Calculated properties

* Ca2Rh (Fm-3m): HSE06 hybrid DFT calculated Eg 0.0 eV
* Fe6NO (R-3): r2SCAN meta-GGA calculated Eg 0.0 eV
* Cu3Ti-type Cu₃Sn, +1.2% shear strain between [100] and [010]: r2SCAN meta-GGA calculated Eg 0.0 eV; vs measured: unstrained Cu3Sn (phase not stated): band gap 0 eV (a metal, no gap)
* monoclinic K₂In₂S₃Te (C2), +2% biaxial strain in the (010) plane, other dimensions held: DFT (PBEsol) calculated Eg 1.7 eV
* cubic NbInF₃ (Pm3̄m): DFT (PBEsol) (remark: doubtful: a missing or small moment may come from starting with too little spin, or none) calculated Eg 0.0 eV
* tetragonal In₂MoO₆ (I4̄2m): HSE06 hybrid DFT calculated Eg 3.6 eV
* rhombohedral HgCdSTe (R3m), on the lattice of HgZnSTe: DFT (PBEsol) calculated Eg 0.0 eV
* orthorhombic Gd₃Si₇ (Cmmm): r2SCAN meta-GGA calculated Eg 0.0 eV
* high-pressure clinoenstatite (magnesium metasilicate) (C2/c), +5.4% shear strain between [001] and [010]: HSE06 hybrid DFT calculated Eg 6.6 eV; vs measured: unstrained MgSiO3 (enstatite, Pbca): band gap 8.8 eV (300 K, normal-incidence specular reflectance)
* Sr2Mn4PbSi3 (Amm2), on the lattice of Sr2Mn4Si3Ge: DFT (PBEsol) calculated Eg 0.0 eV
* C2H8IN (C2/m): HSE06+D3(BJ) calculated Eg 5.6 eV
* Hg5ZnSTe5 (P3m1): r2SCAN meta-GGA calculated Eg 0.0 eV